Simulation summary

We ran r²SCAN on strontium fluorosilicate (R3̄m) and found that its main component V_zz of the EFG tensor at F is 11.7 ×10²¹ V/m² and its F quadrupolar asymmetry parameter η_Q is 0.39.
We ran r²SCAN on AlHf₄Si₄ (C2/m) and found that its main component V_zz of the EFG tensor at Al is 1.83 ×10²¹ V/m², its Al quadrupolar asymmetry parameter η_Q is 0.53, its absolute value of the nuclear quadrupole coupling constant of aluminum is 6.50 MHz and its highest-frequency Al NQR line is 1.86 MHz.
We ran r²SCAN on SrYPt4Si4 (P4mm) and found that its main component V_zz of the EFG tensor at Sr is 2.15 ×10²¹ V/m², its Sr quadrupolar asymmetry parameter η_Q is 0.00, its absolute value of the nuclear quadrupole coupling constant of strontium is 15.9 MHz, its highest-frequency Sr NQR line is 2.65 MHz, its main component V_zz of the EFG tensor at Y is 2.33 ×10²¹ V/m² and its Y quadrupolar asymmetry parameter η_Q is 0.00.
When Mg2CrRh5B2 (P4/mbm) is calculated with r²SCAN, the main component V_zz of the EFG tensor at Mg is -0.33 ×10²¹ V/m², the Mg quadrupolar asymmetry parameter η_Q is 0.32, the absolute value of the nuclear quadrupole coupling constant of magnesium is 1.61 MHz, the highest-frequency Mg NQR line is 0.474 MHz, the main component V_zz of the EFG tensor at Cr is -2.45 ×10²¹ V/m² and the Cr quadrupolar asymmetry parameter η_Q is 0.00.
When Cd₂KP₃Zn₂ (R3̄m) is calculated with r²SCAN, the main component V_zz of the EFG tensor at Zn is -5.37 ×10²¹ V/m², the Zn quadrupolar asymmetry parameter η_Q is 0.00, the absolute value of the nuclear quadrupole coupling constant of zinc is 15.8 MHz and the highest-frequency Zn NQR line is 4.75 MHz.
When DyPdZn (P6̄2m) is calculated with r²SCAN, the main component V_zz of the EFG tensor at Zn is 1.12 ×10²¹ V/m², the Zn quadrupolar asymmetry parameter η_Q is 0.95, the absolute value of the nuclear quadrupole coupling constant of zinc is 3.31 MHz and the highest-frequency Zn NQR line is 0.884 MHz.
When Br₇Cs₃Sb (P4/mbm) is calculated with r2SCAN+rVV10, the main component V_zz of the EFG tensor at Sb is -3.32 ×10²¹ V/m², the Sb quadrupolar asymmetry parameter η_Q is 0.11, the absolute value of the nuclear quadrupole coupling constant of antimony is 43.6 MHz and the highest-frequency Sb NQR line is 13.0 MHz.
We ran r²SCAN on Sc2ZrGa9 (P4/mmm) and found that its main component V_zz of the EFG tensor at Zr is -0.89 ×10²¹ V/m², its Zr quadrupolar asymmetry parameter η_Q is 0.00, its absolute value of the nuclear quadrupole coupling constant of zirconium is 3.80 MHz and its highest-frequency Zr NQR line is 1.14 MHz.
We ran r²SCAN on MgScTi (P4/nmm) and found that its main component V_zz of the EFG tensor at Sc is -0.31 ×10²¹ V/m², its Sc quadrupolar asymmetry parameter η_Q is 0.89, its absolute value of the nuclear quadrupole coupling constant of scandium is 1.63 MHz, its highest-frequency Sc NQR line is 0.320 MHz, its main component V_zz of the EFG tensor at Mg is 0.02 ×10²¹ V/m² and its main component V_zz of the EFG tensor at Ti is -0.36 ×10²¹ V/m².
We ran r2SCAN+U on BiMnO₆SbSr (Pc) and found that its main component V_zz of the EFG tensor at Sr is -3.99 ×10²¹ V/m², its Sr quadrupolar asymmetry parameter η_Q is 0.92, its absolute value of the nuclear quadrupole coupling constant of strontium is 29.4 MHz, its highest-frequency Sr NQR line is 4.55 MHz, its main component V_zz of the EFG tensor at Bi is -14.4 ×10²¹ V/m² and its Bi quadrupolar asymmetry parameter η_Q is 0.73.
We ran r²SCAN on LaNiPRhSn (P4/nmm) and found that its main component V_zz of the EFG tensor at La is 4.48 ×10²¹ V/m², its La quadrupolar asymmetry parameter η_Q is 0.00, its absolute value of the nuclear quadrupole coupling constant of lanthanum is 22.3 MHz, its highest-frequency La NQR line is 4.78 MHz, its main component V_zz of the EFG tensor at Ni is -1.97 ×10²¹ V/m² and its Ni quadrupolar asymmetry parameter η_Q is 0.00.
When AgCa₄Ga₃ (Pmm2) is calculated with r²SCAN, the main component V_zz of the EFG tensor at Ag is 11.7 ×10²¹ V/m² and the Ag quadrupolar asymmetry parameter η_Q is 0.37.
When Ag₄O₈Pd₃Zn (C2/m) is calculated with r²SCAN, the main component V_zz of the EFG tensor at Zn is 3.48 ×10²¹ V/m², the Zn quadrupolar asymmetry parameter η_Q is 0.02, the absolute value of the nuclear quadrupole coupling constant of zinc is 10.3 MHz and the highest-frequency Zn NQR line is 3.08 MHz.
When Ca5Pd6Sn6 (Im-3m) is calculated with r²SCAN, the main component V_zz of the EFG tensor at Pd is -5.76 ×10²¹ V/m², the Pd quadrupolar asymmetry parameter η_Q is 0.00, the absolute value of the nuclear quadrupole coupling constant of palladium is 91.9 MHz, the highest-frequency Pd NQR line is 27.6 MHz, the main component V_zz of the EFG tensor at Sn is -0.91 ×10²¹ V/m² and the Sn quadrupolar asymmetry parameter η_Q is 0.00.
When Ca₂PtRhSn₄ (Amm2) is calculated with r²SCAN, the main component V_zz of the EFG tensor at Rh is -3.25 ×10²¹ V/m² and the Rh quadrupolar asymmetry parameter η_Q is 0.91.
We ran r²SCAN on Y2CoInC (P4/mmm) and found that its main component V_zz of the EFG tensor at In is 2.01 ×10²¹ V/m², its In quadrupolar asymmetry parameter η_Q is 0.00, its absolute value of the nuclear quadrupole coupling constant of indium is 37.5 MHz, its highest-frequency In NQR line is 6.26 MHz, its main component V_zz of the EFG tensor at C is -2.26 ×10²¹ V/m² and its C quadrupolar asymmetry parameter η_Q is 0.00.
When Cl₄LiNaTl₂ (Imma) is calculated with r2SCAN+rVV10, the main component V_zz of the EFG tensor at Na is -0.59 ×10²¹ V/m², the Na quadrupolar asymmetry parameter η_Q is 0.18, the absolute value of the nuclear quadrupole coupling constant of sodium is 1.48 MHz, the highest-frequency Na NQR line is 0.746 MHz, the main component V_zz of the EFG tensor at Li is -0.049 ×10²¹ V/m² and the Li quadrupolar asymmetry parameter η_Q is 0.39.
We ran r²SCAN on Ca3HfRh4 (P4/mmm) and found that its main component V_zz of the EFG tensor at Hf is 6.33 ×10²¹ V/m², its Hf quadrupolar asymmetry parameter η_Q is 0.00, its absolute value of the nuclear quadrupole coupling constant of hafnium is 516 MHz and its highest-frequency Hf NQR line is 111 MHz.
We ran r²SCAN on ScRhIn4Ga (P4/mmm) and found that its main component V_zz of the EFG tensor at In is 18.5 ×10²¹ V/m², its In quadrupolar asymmetry parameter η_Q is 0.61, its absolute value of the nuclear quadrupole coupling constant of indium is 346 MHz, its highest-frequency In NQR line is 55.9 MHz, its main component V_zz of the EFG tensor at Ga is 3.04 ×10²¹ V/m² and its Ga quadrupolar asymmetry parameter η_Q is 0.00.
We ran r²SCAN on Ga₃In₆Sn (R32) and found that its main component V_zz of the EFG tensor at Sn is 4.63 ×10²¹ V/m² and its Sn quadrupolar asymmetry parameter η_Q is 0.00.
When CuPd₆SiSr₂ (C2/m) is calculated with r²SCAN, the main component V_zz of the EFG tensor at Sr is -0.55 ×10²¹ V/m², the Sr quadrupolar asymmetry parameter η_Q is 0.27, the absolute value of the nuclear quadrupole coupling constant of strontium is 4.07 MHz, the highest-frequency Sr NQR line is 0.674 MHz, the main component V_zz of the EFG tensor at Cu is -4.10 ×10²¹ V/m² and the Cu quadrupolar asymmetry parameter η_Q is 0.29.
When CaHgSn (P63mc) is calculated with r²SCAN, the main component V_zz of the EFG tensor at Ca is 0.36 ×10²¹ V/m², the Ca quadrupolar asymmetry parameter η_Q is 0.00, the absolute value of the nuclear quadrupole coupling constant of calcium is 0.351 MHz, the highest-frequency Ca NQR line is 0.075 MHz, the main component V_zz of the EFG tensor at Sn is 4.01 ×10²¹ V/m² and the Sn quadrupolar asymmetry parameter η_Q is 0.00.
We ran r²SCAN on AlCa₂Si₂ (Immm) and found that its main component V_zz of the EFG tensor at Ca is -0.66 ×10²¹ V/m², its Ca quadrupolar asymmetry parameter η_Q is 0.25, its absolute value of the nuclear quadrupole coupling constant of calcium is 0.647 MHz, its highest-frequency Ca NQR line is 0.138 MHz, its main component V_zz of the EFG tensor at Al is -0.77 ×10²¹ V/m² and its Al quadrupolar asymmetry parameter η_Q is 0.37.
When Co₄La₃Sn₁₃ (Pm3̄n) is calculated with r²SCAN, the main component V_zz of the EFG tensor at La is 7.96 ×10²¹ V/m², the La quadrupolar asymmetry parameter η_Q is 0.00, the absolute value of the nuclear quadrupole coupling constant of lanthanum is 39.6 MHz, the highest-frequency La NQR line is 8.49 MHz, the main component V_zz of the EFG tensor at Co is 2.42 ×10²¹ V/m² and the Co quadrupolar asymmetry parameter η_Q is 0.00.